We ran r2SCAN on Nb4Mn4Ni4Tl3Ga [P-43m] (remark: not the ground state; doubtful; without LO-TO splitting) and found that its top zone-centre optical mode is 218 1/cm.